Simulation summary

crystal	space group	theory	result
intermetallic La5Al9	R-3m, No. 166	r2SCAN meta-GGA	electrons per atom (filled shells, La 5d) 2.3; band centre from the Fermi level (filled shells, La 5d) -1.87 eV; electrons per atom (filled shells, La 4f) 0.1; band centre from the Fermi level (filled shells, La 4f) -1.27 eV; electrons per atom (filled shells, Al 3p) 2.1; band centre from the Fermi level (filled shells, Al 3p) -2.63 eV
Ca4Pt2Au	R-3m	r2SCAN meta-GGA	electrons per atom (filled shells, Pt 5d) 9.5; band centre from the Fermi level (filled shells, Pt 5d) -2.96 eV; electrons per atom (filled shells, Au 5d) 9.8; band centre from the Fermi level (filled shells, Au 5d) -5.00 eV
Th(AsO4)Cl	C2/m	r2SCAN meta-GGA	electrons per atom (filled shells, Th 6d) 1.4; band centre from the valence band top (filled shells, Th 6d) -3.31 eV; electrons per atom (filled shells, Th 5f) 0.6; band centre from the valence band top (filled shells, Th 5f) -2.21 eV; electrons per atom (filled shells, As 4s) 0.5; band centre from the valence band top (filled shells, As 4s) -8.57 eV
BaPdUO6	P-31c	r2SCAN meta-GGA	electrons per atom (filled shells, Ba 5p) 5.9; band centre from the valence band top (filled shells, Ba 5p) -10.72 eV; electrons per atom (filled shells, Pd 4d) 7.8; band centre from the valence band top (filled shells, Pd 4d) -3.94 eV; electrons per atom (filled shells, U 6d) 1.7; band centre from the valence band top (filled shells, U 6d) -3.82 eV
FrMnF4	P4/n	r2SCAN+U	electrons per atom (filled shells, Mn 3d) 4.8; band centre from the valence band top (filled shells, Mn 3d) -3.51 eV; electrons per atom (filled shells, F 2p) 5.7; band centre from the valence band top (filled shells, F 2p) -3.49 eV
C11H10Cl4N2Pd	P-1, No. 2	r2SCAN+rVV10	electrons per atom (filled shells, N 2p) 3.5; band centre from the valence band top (filled shells, N 2p) -5.42 eV; electrons per atom (filled shells, H 1s) 0.7; band centre from the valence band top (filled shells, H 1s) -6.22 eV; electrons per atom (filled shells, Pd 4d) 8.7; band centre from the valence band top (filled shells, Pd 4d) -1.48 eV
potassium barium iodide (K2Ba3I8)	C2/m, No. 12	r2SCAN+rVV10	electrons per atom (filled shells, K 3p) 6.0; band centre from the valence band top (filled shells, K 3p) -12.55 eV; electrons per atom (filled shells, Ba 5p) 6.0; band centre from the valence band top (filled shells, Ba 5p) -11.88 eV; electrons per atom (filled shells, I 5p) 5.8; band centre from the valence band top (filled shells, I 5p) -0.77 eV
niobium vanadium selenide (NbV2Se6)	C2/m, No. 12	r2SCAN+rVV10	electrons per atom (filled shells, Nb 4d) 4.0; electrons per atom (filled shells, V 3d) 3.8; band centre from the Fermi level (filled shells, V 3d) -2.18 eV; electrons per atom (filled shells, Se 4p) 4.4; band centre from the Fermi level (filled shells, Se 4p) -3.13 eV
GeBr2F10	P21/c, No. 14	r2SCAN+rVV10	electrons per atom (filled shells, Ge 4s) 0.5; band centre from the valence band top (filled shells, Ge 4s) -7.57 eV; electrons per atom (filled shells, Ge 4p) 0.7; band centre from the valence band top (filled shells, Ge 4p) -4.63 eV; electrons per atom (filled shells, Br 4p) 3.3; band centre from the valence band top (filled shells, Br 4p) -3.76 eV
K5AsO4F2	Amm2, No. 38	r2SCAN meta-GGA	electrons per atom (filled shells, K 3p) 6.0; band centre from the valence band top (filled shells, K 3p) -11.62 eV; electrons per atom (filled shells, As 4s) 0.5; band centre from the valence band top (filled shells, As 4s) -7.08 eV; electrons per atom (filled shells, As 4p) 1.2; band centre from the valence band top (filled shells, As 4p) -3.60 eV
Tl3Sr2PaO6	C2/m	r2SCAN meta-GGA	electrons per atom (filled shells, Tl 6s) 1.7; band centre from the valence band top (filled shells, Tl 6s) -3.71 eV; electrons per atom (filled shells, Tl 6p) 0.8; band centre from the valence band top (filled shells, Tl 6p) -2.65 eV; electrons per atom (filled shells, Pa 6d) 1.7; band centre from the valence band top (filled shells, Pa 6d) -2.88 eV
Ba3Sb4O	P21/c, No. 14	r2SCAN+rVV10	electrons per atom (filled shells, Ba 5p) 5.9; band centre from the valence band top (filled shells, Ba 5p) -13.12 eV; electrons per atom (filled shells, Sb 5s) 1.8; band centre from the valence band top (filled shells, Sb 5s) -8.84 eV; electrons per atom (filled shells, Sb 5p) 3.8; band centre from the valence band top (filled shells, Sb 5p) -2.07 eV
TiTa8	I4/mmm	r2SCAN meta-GGA	electrons per atom (filled shells, Ti 3d) 2.8; band centre from the Fermi level (filled shells, Ti 3d) -1.16 eV; electrons per atom (filled shells, Ta 5d) 4.1; band centre from the Fermi level (filled shells, Ta 5d) -1.70 eV
intermetallic La4NiSn2	P21/m, No. 11	r2SCAN meta-GGA	electrons per atom (filled shells, La 5d) 2.1; band centre from the Fermi level (filled shells, La 5d) -1.74 eV; electrons per atom (filled shells, La 4f) 0.2; band centre from the Fermi level (filled shells, La 4f) -1.47 eV; electrons per atom (filled shells, Ni 3d) 8.8; band centre from the Fermi level (filled shells, Ni 3d) -2.59 eV
thallium strontium manganese bromide (TlSrMnBr5)	C2/c, No. 15	r2SCAN+U+rVV10	electrons per atom (filled shells, Tl 6s) 2.0; band centre from the valence band top (filled shells, Tl 6s) -3.18 eV; electrons per atom (filled shells, Tl 6p) 0.7; electrons per atom (filled shells, Mn 3d) 5.2; band centre from the valence band top (filled shells, Mn 3d) -2.84 eV; electrons per atom (filled shells, Br 4p) 5.6
ScLiGeS3	P21/m, No. 11	r2SCAN+rVV10	electrons per atom (filled shells, Sc 3d) 1.7; electrons per atom (filled shells, Ge 4s) 1.7; band centre from the valence band top (filled shells, Ge 4s) -7.03 eV; electrons per atom (filled shells, Ge 4p) 2.0; electrons per atom (filled shells, S 3p) 4.8; band centre from the valence band top (filled shells, S 3p) -3.01 eV
Ti4AsN2	Cmcm, No. 63	r2SCAN meta-GGA	electrons per atom (filled shells, Ti 3d) 2.8; band centre from the Fermi level (filled shells, Ti 3d) -2.68 eV; electrons per atom (filled shells, As 4s) 1.5; band centre from the Fermi level (filled shells, As 4s) -12.55 eV; electrons per atom (filled shells, As 4p) 3.8; band centre from the Fermi level (filled shells, As 4p) -4.57 eV
intermetallic BaAgAu4Sn2	R-3m, No. 166	r2SCAN meta-GGA	electrons per atom (filled shells, Ba 5p) 6.0; band centre from the Fermi level (filled shells, Ba 5p) -13.66 eV; electrons per atom (filled shells, Ag 4d) 9.9; band centre from the Fermi level (filled shells, Ag 4d) -4.69 eV; electrons per atom (filled shells, Au 5d) 9.7; band centre from the Fermi level (filled shells, Au 5d) -4.51 eV
thallium indium fluoride (TlIn2F7)	Cmmm, No. 65	r2SCAN meta-GGA	electrons per atom (filled shells, Tl 6s) 1.9; band centre from the valence band top (filled shells, Tl 6s) -1.34 eV; electrons per atom (filled shells, Tl 6p) 0.3; band centre from the valence band top (filled shells, Tl 6p) -2.83 eV; electrons per atom (filled shells, In 5s) 0.4; band centre from the valence band top (filled shells, In 5s) -5.51 eV
Bi3InSe6	P21/m	r2SCAN+rVV10	electrons per atom (filled shells, Se 4p) 4.5; band centre from the valence band top (filled shells, Se 4p) -2.35 eV
intermetallic Ba2RhCu	Amm2, No. 38	r2SCAN meta-GGA	electrons per atom (filled shells, Ba 5p) 6.0; band centre from the Fermi level (filled shells, Ba 5p) -13.99 eV; electrons per atom (filled shells, Rh 4d) 9.0; band centre from the Fermi level (filled shells, Rh 4d) -1.65 eV; electrons per atom (filled shells, Cu 3d) 9.8; band centre from the Fermi level (filled shells, Cu 3d) -2.86 eV
KCeAgTe4	Pmmn	r2SCAN+rVV10	electrons per atom (filled shells, K 3p) 6.0; band centre from the Fermi level (filled shells, K 3p) -14.13 eV; electrons per atom (filled shells, Ag 4d) 9.9; band centre from the Fermi level (filled shells, Ag 4d) -3.93 eV; electrons per atom (filled shells, Ce 5d) 2.0; electrons per atom (filled shells, Ce 4f) 1.2
Th3Sb2N2	C2/m, No. 12	r2SCAN meta-GGA	electrons per atom (filled shells, Th 6d) 2.0; band centre from the valence band top (filled shells, Th 6d) -3.10 eV; electrons per atom (filled shells, Th 5f) 0.6; band centre from the valence band top (filled shells, Th 5f) -2.18 eV; electrons per atom (filled shells, Sb 5s) 1.5; band centre from the valence band top (filled shells, Sb 5s) -8.84 eV
silver phosphide (Ag3P11)	Cm, No. 8	r2SCAN meta-GGA	electrons per atom (filled shells, Ag 4d) 9.8; band centre from the valence band top (filled shells, Ag 4d) -4.59 eV; electrons per atom (filled shells, P 3p) 3.5; band centre from the valence band top (filled shells, P 3p) -4.71 eV